{"compound": "Sc6AsP2Sb3", "space_group": "C2/m", "system": "neutral antisite antimony on the phosphorus sublattice, 36-atom simulation cell", "method": "r2SCAN+D3(BJ)", "density of states N(E) averaged over approximately EF ± 0.4 eV [states/eV per atom]": 0.189}
{"compound": "TiNbMo2Al12", "space_group": "I4/mmm", "method": "rev-vdW-DF2", "density of states N(E) averaged over approximately EF ± 0.4 eV [states/eV per atom]": 0.385}
{"compound": "NiAu2In", "space_group": "P4/mmm", "system": "neutral Ni-on-In antisite, 32-atom cell", "method": "optPBE-vdW", "density of states N(E) averaged over approximately EF ± 0.4 eV [states/eV per atom]": 0.525}
{"compound": "bismuth oxytelluride", "space_group": "I4/mmm", "system": "palladium substituting for bismuth, 1/10 substitution", "method": "hybrid DFT (HSE06)", "density of states N(E) averaged over approximately EF ± 0.4 eV [states/eV per atom]": 0.164}
{"compound": "Pt9AgCu2", "space_group": "P4/mmm", "system": "neutral Ag-on-Pt antisite (site 4 of 4), 48-atom cell", "method": "DFT (PBEsol)", "density of states N(E) averaged over approximately EF ± 0.4 eV [states/eV per atom]": 0.847}
{"compound": "Sc3InO2", "space_group": "Pmmn", "system": "cadmium substituting for indium, 1/4 substitution", "method": "optB86b-vdW", "density of states N(E) averaged over approximately EF ± 0.4 eV [states/eV per atom]": 0.354}
{"compound": "Pt3Ni4Ge4", "space_group": "P3m1", "method": "DFT (LDA)", "density of states N(E) averaged over approximately EF ± 0.4 eV [states/eV per atom]": 0.470}
{"compound": "LuFe4Al8", "space_group": "I4/mmm", "system": "neutral antisite aluminum on the iron sublattice, 26-atom simulation cell", "method": "DFT (r2SCAN)", "density of states N(E) averaged over approximately EF ± 0.4 eV [states/eV per atom]": 0.433, "spin polarization near the Fermi level [%]": -30.56, "net spin magnetization integrated over the cell [μB]": 11.54, "maximum site-projected spin moment [μB]": 2.150}